Task: estimate the scalar-relativistic r2SCAN result for a pair of neutral Al and Cd atoms in vacuum (lowest electronic state found, classical scattering, repulsive part of the potential, Cd projectile on a stationary Al target, lab-frame energy) (remark: not checked against measurements).
Answer: elastic stopping cross section at 517 eV 601 eV Å², elastic stopping cross section at 1550 eV 1110 eV Å², elastic stopping cross section at 5166 eV 1830 eV Å² and elastic stopping cross section at 15499 eV 2630 eV Å²

Task: estimate the r2SCAN+rVV10//rev-vdW-DF2 result for RhH(PF₃)₄(g) + 1/3 CH₃CH₂I(g) = Rh(s) + 4 PF₃(g) + 1/6 I2(g) + 2/3 CH₄(g) (remark: this method missed its lab check, putting depositions too far uphill).
Answer: reaction energy (electronic) 2.34 eV, free energy change of the reaction at 200 °C, 1 bar of each gas -0.42 eV, free energy change of the reaction at 300 °C, 1 bar of each gas -0.95 eV and free energy change of the reaction at 400 °C, 1 bar of each gas -1.47 eV

Task: estimate the PBE0-D3(BJ)//ωB97X-D3(BJ) result for the gas-phase dissociative electron attachment e⁻ + AsMe2(SMe) → AsMe2⁻ + SMe (remark: not checked against measurements).
Answer: thermochemical onset at 0 K 2.02 eV

Q: What does ωB97M-V//ωB97X-D3(BJ) give for the gas-phase dissociation SiH2(OMe2)⁺ → SiH(OMe2) + H⁺ (remark: not checked against measurements)?
A: The fragmentation energy at 0 K is 9.88 eV.

Q: What does ωB97M-V//r2SCAN+rVV10 give for the etch step (*Si)3SiCl + HCl(g) → (*Si)2SiCl2 + *SiH (HCl breaking the Si-Si back bond) on Si(111) with one H on each top Si atom (1.15 nm² supercell) (remark: r2SCAN+rVV10 missed its lab check on barriers; a higher saddle may lie on the way; a lower path may exist; other bonds change too)?
A: The E(TS) − E(adsorbed state) is 2.20 eV, the energy of the transition state relative to the isolated reactants is 2.03 eV and the barrier for the reverse step, starting from an intermediate is 2.05 eV.

Q: What does scalar-relativistic r2SCAN give for an isolated pair of neutral Ru and Cd atoms (lowest electronic state found, head-on collision, by centre-of-mass energy) (remark: not checked against measurements)?
A: The distance of closest approach at 1000 eV is 0.700 Å and the distance of closest approach at 3000 eV is 0.502 Å.

Q: What does HSE give for Ge on Zn's site with added H near the interface of amorphous Al2O3 on amorphous InGaZn4O7 (2.3 Å into the amorphous InGaZn4O7 from interface 1) (remark: one site in one model; this method missed its lab check)?
A: The isotropic HFCC (73Ge) of the atom with the largest spin population, charge state +2 is -658.8 MHz.

Task: estimate the scalar-relativistic MP2 result for a pair of neutral Zr and Pb atoms in vacuum (lowest-lying state found, central collision (b = 0), energy in the centre-of-mass frame) (remark: not checked against measurements).
Answer: distance of closest approach at 300 eV 0.992 Å, distance of closest approach at 1000 eV 0.741 Å and distance of closest approach at 3000 eV 0.538 Å

Q: What does LAK + Boltzmann transport give for pristine Lu-terminated (010) surface of CrB-type LuSi (termination whose next layer down is (Si) at a depth of 0.63 Å, minimal surface unit cell) (remark: the same calculation in r2SCAN missed its lab check on pure metals)?
A: The surface diffuseness 1 − p (0 = fully specular) is 0.045, the dρ/d(1/t) per surface in the thick-film limit, averaged over transport directions is 1.84 μΩ cm nm, the Δρ·d per surface, thick-film limit, I ∥ [001] is 1.34 μΩ cm nm, the Δρ·d per surface, thick-film limit, I ∥ [100] is 2.33 μΩ cm nm, the 1 - p, unrelaxed (0 for a specular surface) is 0.042 and the thickness-normalized surface resistivity contribution, Δρ·t per surface, thick film, hypothetical perfectly diffuse surface is 40.46 μΩ cm nm.

Q: What does r2SCAN+rVV10 give for the 180° DW on (314̄0) in wurtzite-type ZnS (kinked IDB*, kink spacing 3½ cells, migrating by kink motion, -2% biaxial strain perpendicular to the polar axis)?
A: The lav(Zn), domain interior is 2.306 Å, the average bond length of Zn at the domain wall is 2.300 Å and the mean bond length about Zn atoms at the energy maximum along the wall-migration path is 2.297 Å.

Q: What does optB88-vdW on rev-vdW-DF2 geometries give for an ordered monolayer of the carboxylic acid C19H38O2 (R-COOH → RCOO* + H*, R = octadecyl, H* on a surface anion) on uncoated Cu₂O(111) substrate (1-molecule cell, 3.23 molecules/nm²) (remark: this kind of calculation missed its lab check; such changes were mostly too negative; a non-stoichiometric surface may be more stable; protons moved, so the layer isn't quite the equation's product; includes a rearrangement of the surface)?
A: The work function shift ΔΦ on coating (vacuum-level step, excluding band bending) is -1.38 eV.

Q: What does rev-vdW-DF2 give for ZnEt2 adsorbed on bare Mo(110) (coverage 0.89 per nm², reacted: split into ZnC2H5 (on Mo) and C2H5 (on Mo), 1 Zn-C bond opened) (remark: the same calculation in r2SCAN+rVV10 missed its lab check; other products may be lower)?
A: The energy of reactive adsorption from the gas phase, negative for exothermic adsorption is -2.57 eV.

Q: What does transition-state theory on r2SCAN+rVV10 give for tetrakis(dimethylamido)hafnium adsorbed on a full inhibitor layer of C6H6 (bound by C6H6 → C6H6*; 2.5 per nm²), less one molecule per cell, on clean ruthenium (0001) surface (A = 1.57 nm², P = 10 Pa) (remark: not checked against measurements; the inhibitors move aside, over an unknown barrier; with estimated vibrations)?
A: The log₁₀ of the equilibrium fractional surface coverage of the undissociated molecule at 250 °C, reactions excluded is -8.2.

Q: What does r2SCAN+rVV10 give for a free-standing (011) film of 8 cation layers cut from monoclinic (P21/c) Hf0.5Zr0.5O2 (Hf and Zr in alternate planes, with 3 × (O replaced by NH) on each face per 38 Å² cell) (remark: not checked against measurements; sensitive to the arrangement of H; the k-mesh can miss a band edge)?
A: The ionization energy of the surface with the higher vacuum level is 5.36 eV, the ionisation energy on the lower-vacuum-level side is 5.34 eV, the electron affinity referenced to the higher of the slab's two vacuum levels is 1.60 eV, the lower-vacuum-level-side electron affinity is 1.58 eV and the calculated electronic band gap (counting any surface states) is 3.76 eV.

Task: estimate the HSE06//r2SCAN+rVV10 result for the removal of one surface atom as H2O(g) on α-Al₂O₃(0001) (initially bare) at a coverage of 10.2 HF/nm² (1.37 nm² supercell) (remark: not checked against measurements; a rebuilt layer, which a real surface needn't reach; an upper bound).
Answer: ΔE_rem (minimum over sites found, any ligands supplied by the surface) 0.94 eV

Task: estimate the RPBE result for the bcc Mo(110)/hcp Re(0001) (4 ML)/bcc Mo(110) junction (bottom/middle/top, surface cell ratio 14:15:14, ε_max = 0.9%, in-plane rotation of close-packed rows between adjacent crystals 11° (lower interface), 11° (upper interface)) (remark: the same calculation in r2SCAN missed its lab check; an idealized interface).
Answer: work of adhesion Wad at the Re/upper Mo interface 4.13 J/m²